Calculated properties

Formula	System	Functional	Remark	Result
the reaction CCCHC(CF2)O* → CCCHC(CF)O* + F* on Al/Cu-terminated θ-CuAl2(101)	-	optB88-vdW//rev-vdW-DF2	not checked against measurements	reaction energy with each species adsorbed separately -1.62 eV
a-SiOₓ (x = 1.5, Si44O66 model)	reaction Si-Si + H2 → Si-H + H-Si of one molecule with one Si-Si bond, search over bonds of this kind, lowest result	rev-vdW-DF2 on r²SCAN+rVV10 geometries	the same calculation in r2SCAN+rVV10 missed its lab check on reaction energies; the glass is a bond-switching model	reaction energy relative to the gas-phase molecule and the pristine glass (negative = exothermic) -0.68 eV
CH3CH2I* → CH2CH2I* + H* on Ir(111) already carrying 7.8 × 10¹⁴ CO/cm²	A = 1.03 nm²	RPBE//rev-vdW-DF2	not checked against measurements; the layer rearranges into a higher form than its reference, and a lower one may exist	reaction energy with each species adsorbed separately 1.42 eV
reaction HCOOH* → HCO* + OH* on Rh(111) precovered with 1.3 hfac per nm²	1.57 nm² cell, hfac: hexafluoroacetylacetonate	r²SCAN+rVV10//rev-vdW-DF2	not checked against measurements; the slab's lower magnetic state isn't used	reaction energy with each species adsorbed separately -0.19 eV
reaction Al(N(CH3)2)2(Me-amd)* → Al(N(CH3)2)2* + Me-amd* on Al/Cu-terminated η2-CuAl(001) (axes b < c < a)	Me-amd: N,N'-dimethylacetamidinate	rev-vdW-DF2	this method puts whole depositions too far uphill	reaction energy with each species adsorbed separately -0.64 eV
reaction SiH3CH3* → SiH2CH3* + H* on Si-terminated PtSi(011) (axes b < a < c) precovered with 3.8 CH3 per nm²	A = 1.58 nm²	RPBE//rev-vdW-DF2	not checked against measurements	reaction energy with each species adsorbed separately -1.12 eV
reaction MoO(acac)2* → Mo(acac)2* + O* on Mo(111)	acac: acetylacetonate	r²SCAN+rVV10//rev-vdW-DF2	this method puts whole depositions too far uphill	reaction energy with each species adsorbed separately 0.03 eV
reaction Ni(CH2CHCH)(Cp)* → Ni(Cp)* + CH2CHCH* on Ni/Si-terminated NiSi(010) (axes b < a < c)	-	r²SCAN+rVV10//rev-vdW-DF2	this method puts whole depositions too far uphill; an adsorbate's ring lies on the surface, and has nearly left its metal	reaction energy with each species adsorbed separately -0.94 eV
cyclo[CH(SiI)CHCHCHCH](ads) → cyclo[CH(Si)CHCHCHCH](ads) + I(ads) on Si-terminated HfSi(210) (axis convention b < c < a)	-	RPBE//rev-vdW-DF2	not checked against measurements	reaction energy with each species adsorbed separately 0.15 eV
amorphous Al2SiO5	reaction Al-O + HCl → Al-Cl + H-O of one molecule with one Al-O bond, at one 1.7 Å bond picked for a low transition state and for a low product, with the attacked Al bonded to 4 O, and the leaving O to 2 Al at an angle of 126° to the bond	rev-vdW-DF2 on r²SCAN+rVV10 geometries	the same calculation in r2SCAN+rVV10 missed its lab check on reaction energies; a learned potential made the glass; other bonds change too; the search is unsure in glasses with a metal; the molecule falls apart with no barrier; the attacked bond doesn't fully break	reaction energy relative to the gas-phase molecule and the pristine glass (negative = exothermic) -0.94 eV
hybrid organosilica glass (SiCOH) with CH2 substituted for one in four bridging oxygens (simulation cell Si32C16O48H32)	reaction Si-O + CH3OH → Si-OCH3 + H-O of one molecule with one Si-O bond, one bond selected for low E_TS, r = 1.63 Å, CN(attacked Si) = 4 O, CN(leaving O) = 2 Si, θ(Si–O–Si) = 134°	PBE0-D3(BJ) on r²SCAN+rVV10 geometries	the same calculation in r2SCAN+rVV10 missed its lab check on reaction energies; the glass is a bond-switching model	reaction energy relative to the gas-phase molecule and the pristine glass (negative = exothermic) -0.12 eV
(110) face of GaAs with no preadsorbed species	etch step F2(g) → F (on 1 As) + F (on 1 Ga) (F2 breaking its F-F bond), in-plane cell area of 1.35 nm²	rev-vdW-DF2//r²SCAN+rVV10	not checked against measurements	energy change on forming the product from the separated reactants -5.95 eV
reaction OH* → H* + O* on Al/Rh-terminated RhAl(110) precovered with 5.9 Al(CH3) per nm²	A = 1.01 nm²	rev-vdW-DF2	not checked against measurements; the surface itself rearranges; an adsorbed state may be short-lived	reaction energy with each species adsorbed separately 1.28 eV
H-covered Si(110) with one adatom bound to each topmost Si	etch step (*Si)(*SiH)SiH2 + H(g) → (*Si)SiH3 + *SiH• (H• breaking the Si-Si chain bond; once the site has reacted with 1 H2), in-plane cell area of 1.25 nm²	HSE06-D3(BJ)//r²SCAN+rVV10	not checked against measurements	energy change on forming the product from the separated reactants -0.93 eV
SiH4* + Br* → SiH3* + HBr* step on Si-terminated MoSi2(112) (tetragonal phase) at 6.5 nm⁻² Br precoverage	A = 1.24 nm²	r²SCAN+rVV10//rev-vdW-DF2	not checked against measurements; the surface itself rearranges; the layer rearranges into a higher form than its reference, and a lower one may exist; the layer has a lower arrangement that the search missed	reaction energy with each species adsorbed separately 1.02 eV
dissociation of Ni(cyclo[CCHCHCHCH])(NO)* into Ni(NO)* and cyclo[CCHCHCHCH]* on the Al-terminated NiAl(100) surface	-	rev-vdW-DF2	this method puts whole depositions too far uphill; an adsorbate's ring lies on the surface, and has nearly left its metal	reaction energy with each species adsorbed separately 0.16 eV
reaction Si2H6* → 2 SiH3* on Ru/Si-terminated CsCl-type RuSi(110) precovered with 2.1 tmm per nm²	0.97 nm² cell, tmm: trimethylenemethane	optB88-vdW//rev-vdW-DF2	not checked against measurements; an adsorbate has partly split; it may split as it lands	reaction energy with each species adsorbed separately -0.38 eV
reaction TiCpNCl3* → TiCpCl3* + N* on N/Ti-terminated TiN(100)	-	optB88-vdW//rev-vdW-DF2	this method puts whole depositions too far uphill; an adsorbed state has a lower form, perhaps behind a barrier	reaction energy with each species adsorbed separately 2.52 eV
dissociation of adsorbed SiH3Cl into adsorbed SiH2Cl and adsorbed H on Ni-terminated δ-Ni2Si(100), axes ordered b < a < c, at a CO precoverage of 5.7 nm⁻²	A = 1.05 nm²	optB88-vdW//rev-vdW-DF2	not checked against measurements; the layer rearranges into a higher form than its reference, and a lower one may exist; it may split as it lands	reaction energy with each species adsorbed separately 0.01 eV
Hf2Si2O5N2 with an amorphous structure	reaction Hf-O + HBr → Hf-Br + H-O of one molecule with one Hf-O bond, one typical bond, r = 1.97 Å, θ(Hf–O–Hf) = 132°, nearest neighbors of attacked Hf: 4 O and 2 N, of leaving O: 2 Hf	r²SCAN+rVV10	this method missed its lab check on reaction energies; a learned potential made the glass; other bonds change too; the search is unsure in glasses with a metal; the molecule falls apart with no barrier; the attacked bond doesn't fully break	reaction energy relative to the gas-phase molecule and the pristine glass (negative = exothermic) 0.89 eV
Al(N(CH3)2)3Cl* → Al(N(CH3)2)3* + Cl* on the Al-terminated Ni2Al3(10-11) surface	-	RPBE//rev-vdW-DF2	this method puts whole depositions too far uphill	reaction energy with each species adsorbed separately -0.86 eV
fluorinated α-Al2O3(1-102), with 8.2 terminal F and 8.2 bridging F per nm²	etch step *AlF3 + *O + HF(g) + HF(g) → *AlF3-F + *O-H + HF(g), where F is shared with Al (HF splitting its H-F bond over AlF3 and O, with a second HF as the proton's relay), cell area 1.22 nm²	HSE06-D3(BJ)//r²SCAN+rVV10	not checked against measurements; the surface is metastable, as it has a lower form	ΔE_rxn (separated reactants → separated products) -1.30 eV
the reaction Pt(acac)2* + O* → Pt(acac)* + CH3C(O)2CHC(CH3)O* on Pt(111)	acac: acetylacetonate	r²SCAN+rVV10//rev-vdW-DF2	this method puts whole depositions too far uphill	reaction energy with each species adsorbed separately 0.88 eV
dissociation of adsorbed SiCl3CH3 into SiCl2CH3* and Cl* on Si-terminated Mo5Si3(110)	-	optB88-vdW//rev-vdW-DF2	not checked against measurements	reaction energy with each species adsorbed separately -1.29 eV